aqueous acid attack by H$_3$O⁺ on cluster-modeled SiO$_2$ (Si(OH)F$_2$-OSiH$_3$) with hydrolytic Si-O bond rupture, cluster-continuum, 1 added explicit waters, etchant at 1 M, addition–elimination via an adduct | PBE0-D3(BJ)/SMD//B3LYP-D4 (remark: this method missed its lab check; the change with temperature is unreliable; with so few waters the barrier may be far off) | lg(k/s⁻¹) per bond from Eyring theory at 80 °C and c(etchant) = 1 mol/L: -4.2 | lg(k/s⁻¹) per bond from Eyring theory at 160 °C and c(etchant) = 1 mol/L: -2.6
W–O bond cleavage in WO$_2$(OH)-OWO$_2$OH (a cluster model of WO$_3$) by H$_3$PO$_4$ in aqueous solution, 1 more explicit water molecule(s), etchant 1 M, mechanism in which the metal first takes up the new group | PBE0-D3(BJ)/SMD//B3LYP-D4 (remark: this method missed its lab check; the change with temperature is unreliable; the metal has fewer neighbors than in many solids, so may react far more easily than its film; the metal may hold too few waters; ωB97M-V's barriers on metals are below measured ones; forms with a further bridge, which can be much lower, were left out) | lg(k/s⁻¹) per bond from Eyring theory at 80 °C and c(etchant) = 1 mol/L: 7.6 | lg(k/s⁻¹) per bond from Eyring theory at 160 °C and c(etchant) = 1 mol/L: 8.6
aqueous-phase hydrolysis of the In-Sb linkage by water in the In(OH)$_2$(H$_2$O)-SbH$_2$ cluster representing InSb, neat H₂O, hydrolytic route, 3 added explicit H₂O | PBE0-D3(BJ)/SMD//B3LYP-D4 (remark: this method missed its lab check; the change with temperature is unreliable; B3LYP-D4 and ωB97M-V disagree, so the saddle may be misplaced; the metal has fewer neighbors than in many solids, so may react far more easily than its film; the metal may hold too few waters; ωB97M-V's barriers on metals are below measured ones) | log10 of the Eyring rate constant per bond (s⁻¹) in pure water at 80 °C: -6.8 | log10 of the Eyring rate constant per bond (s⁻¹) in pure water at 160 °C: -4.4
Ge-H bond oxidation by H$_2$SO$_5$ in water (SiGe cluster model Ge(SiH$_3$)$_3$-H), one-step oxidation mechanism, with 3 additional explicit waters, etchant as a preformed complex at 1 M | ωB97M-V/C-PCM//B3LYP-D4 (remark: this method missed its lab check; the change with temperature is unreliable; B3LYP-D4 and ωB97M-V disagree, so the saddle may be misplaced; probably too high, as this functional overestimates saddles with a long O-O bond; ωB97M-V's barriers for Ge and SiGe are far above those from measured etch rates) | decadic logarithm of the Eyring–Polanyi rate per bond in s⁻¹ at 80 °C with the pre-formed etchant complex at 1 mol dm⁻³: -8.8 | decadic logarithm of the Eyring–Polanyi rate per bond in s⁻¹ at 130 °C with the pre-formed etchant complex at 1 mol dm⁻³: -7.1
F⁻-containing aqueous H$_2$O$_2$ oxidation of Si(OH)F$_2$-CH$_2$SiH$_3$ at its Si-C bond (cluster model of SiC or SiCO), extra explicit H2O: 3, etchant: 1 M and preassociated, oxidation: multistep | r2SCAN-D4/SMD//B3LYP-D4 (remark: this method missed its lab check; the change with temperature is unreliable) | decadic logarithm of the Eyring–Polanyi rate per bond in s⁻¹ at 80 °C with the pre-formed etchant complex at 1 mol dm⁻³: -0.1
the aqueous cleavage of the Si-N bond of Si(NHSiH3)2(NH2)-NH2 (a cluster model of silicon nitride) by HF with H3O⁺, 3 further explicit waters, etchant at 1 mol/L, its parts already together, associative path | ωB97M-V/SMD//B3LYP-D4 (remark: this method missed its lab check; the change with temperature is unreliable; rough, as its top isn't a saddle; ωB97M-V's Si-N barriers are far below those from measured etch rates) | decadic logarithm of the Eyring–Polanyi rate per bond in s⁻¹ at 80 °C with the pre-formed etchant complex at 1 mol dm⁻³: 8.0
the aqueous cleavage of the Si-O bond of Si(OSiH3)(OH)F-OSiH3 (a cluster model of SiO2) by H2PO4⁻, 3 further explicit waters, etchant at 1 mol/L, associative path | LC-ωPBE-D3(BJ)/SMD//B3LYP-D4 (remark: this method missed its lab check; the change with temperature is unreliable) | lg(k/s⁻¹) per bond from Eyring theory at 80 °C and c(etchant) = 1 mol/L: 6.2 | lg(k/s⁻¹) per bond from Eyring theory at 160 °C and c(etchant) = 1 mol/L: 5.5
aqueous cleavage of the Ge-H bond of Ge(GeH3)3-H (a cluster model of germanium) by F⁻ with NH4⁺, 3 more waters included explicitly, 1 mol dm⁻³ etchant with its components already associated, proceeds directly with no adduct | ωB97M-V/C-PCM//B3LYP-D4 (remark: this method missed its lab check; the change with temperature is unreliable; ωB97M-V's barriers for Ge and SiGe are far above those from measured etch rates) | decadic logarithm of the Eyring–Polanyi rate per bond in s⁻¹ at 80 °C with the pre-formed etchant complex at 1 mol dm⁻³: -12.0
aqueous-phase Ge–O bond cleavage by H2O in the Ge(OH)$_3$-OSiH$_3$ model cluster for the oxide of SiGe, 6 additional explicit water molecules, pure water, associative mechanism | LC-ωPBE-D3(BJ)/SMD//B3LYP-D4 (remark: this method missed its lab check; the change with temperature is unreliable) | log10 of the Eyring rate constant per bond (s⁻¹) in pure water at 80 °C: 4.1 | log10 of the Eyring rate constant per bond (s⁻¹) in pure water at 160 °C: 3.6
breaking of the silicon–nitrogen bond of Si(CH$_3$)(OH)$_2$-NHSiH$_3$, a cluster mimicking SiCN, by the F⁻ anion with the NH$_4$⁺ cation in water, 1 M pre-complexed etchant, +3 explicit H2O, associative route | ωB97M-V/C-PCM//B3LYP-D4 (remark: this method missed its lab check; the change with temperature is unreliable; ωB97M-V's Si-N barriers are far below those from measured etch rates) | decadic logarithm of the Eyring–Polanyi rate per bond in s⁻¹ at 80 °C with the pre-formed etchant complex at 1 mol dm⁻³: 1.8
NH$_2$O⁻-induced Ge–Ge cleavage of GeH(GeH$_3$)$_2$-GeH$_3$ in water (cluster model for Ge), with 3 extra water molecules treated explicitly, 1 mol L⁻¹ etchant, direct pathway involving no adduct | LC-ωPBE-D3(BJ)/SMD//B3LYP-D4 (remark: this method missed its lab check; the change with temperature is unreliable; ωB97M-V's barriers for Ge and SiGe are far above those from measured etch rates) | lg(k/s⁻¹) per bond from Eyring theory at 80 °C and c(etchant) = 1 mol/L: -8.8
aqueous cleavage of the Sn-O bond of Sn(CH3)(OH)2-OSn(OH)2CH3 (a cluster model of a tin-oxo resist) by F⁻, microsolvated by 3 extra waters, 1 mol/L etchant, metal binds the entering ligand first | ωB97M-V/C-PCM//B3LYP-D4 (remark: this method missed its lab check; the change with temperature is unreliable; the metal has fewer neighbors than in many solids, so may react far more easily than its film; the metal may hold too few waters; ωB97M-V's barriers on metals are below measured ones; forms with a further bridge, which can be much lower, were left out) | lg(k/s⁻¹) per bond from Eyring theory at 80 °C and c(etchant) = 1 mol/L: 7.3